Task: estimate the r2SCAN shifted to the HSE06 gap + SOC result for trigonal Pb2SCl2 [P-3m1, no. 164].
Answer: ordinary index no at 589 nm (E ⊥ c) 3.03 and RI at 589 nm (along c) 2.79

Task: estimate the r2SCAN shifted to the HSE06 gap result for orthorhombic Ca2PO3N [Pnma, no. 62].
Answer: n (E ∥ a, λ = 589 nm) 1.87, nb(589 nm) 1.82 and RI at 589 nm (along c) 1.85

Q: What does r2SCAN+rVV10 shifted to the HSE06 gap give for monoclinic C5H6OS [P21/c, no. 14]?
A: The nb(589 nm) is 1.74, the refractive index n for 589 nm light polarised at 24° to the c axis is 1.78 and the principal refractive index at 589 nm (40° from a) is 1.91.

Q: What does r2SCAN+rVV10 shifted to the HSE06 gap give for orthorhombic Cd3TeS2 [Fdd2, no. 43]?
A: The n (E ∥ a, λ = 589 nm) is 2.70, the nb(589 nm) is 2.73 and the RI at 589 nm (along c) is 2.70.

Task: estimate the r2SCAN+rVV10 shifted to the HSE06 gap result for RaAgBr3 [C2/m].
Answer: refractive index n for 589 nm light polarised at 43° to the c axis 1.90, nb(589 nm) 1.91 and principal refractive index at 589 nm (42° from a) 1.95

Q: What does r2SCAN+U shifted to the HSE06 gap give for triclinic LiFeHP2O7 [P-1, no. 2]?
A: The n(589 nm) at 44° from the b axis is 1.64, the principal refractive index at 589 nm (17° from a) is 1.66 and the refractive index n for 589 nm light polarised at 52° to the c axis is 1.69.

Task: estimate the r2SCAN+U+rVV10 shifted to the HSE06 gap result for monoclinic Cs2Fe2Br7 [Cm, no. 8].
Answer: refractive index n for 589 nm light polarised at 17° to the c axis 1.86, nb(589 nm) 1.87 and principal refractive index at 589 nm (48° from a) 4.16

Task: estimate the r2SCAN+U shifted to the HSE06 gap result for monoclinic Mg2Nb2MoO8 [C2/c, no. 15].
Answer: refractive index n for 589 nm light polarised at 23° to the c axis 2.06, nb(589 nm) 2.39 and principal refractive index at 589 nm (22° from a) 2.14

Q: What does r2SCAN shifted to the HSE06 gap give for orthorhombic Nd4GeO8 [Pnma, no. 62]?
A: The n (E ∥ a, λ = 589 nm) is 1.98, the nb(589 nm) is 1.96 and the RI at 589 nm (along c) is 2.01.

Q: What does r2SCAN shifted to the HSE06 gap give for Na2PtO2 [Immm]?
A: The n (E ∥ a, λ = 589 nm) is 2.26, the nb(589 nm) is 2.09 and the RI at 589 nm (along c) is 2.08.

Task: estimate the r2SCAN+rVV10 shifted to the HSE06 gap result for Ba2MnTeSe2 [Pnma].
Answer: n (E ∥ a, λ = 589 nm) 2.56, nb(589 nm) 2.65 and RI at 589 nm (along c) 2.57

Q: What does r2SCAN shifted to the HSE06 gap give for tetragonal SCOC [I4/mmm, no. 139]?
A: The ordinary index no at 589 nm (E ⊥ c) is 2.17 and the RI at 589 nm (along c) is 1.81.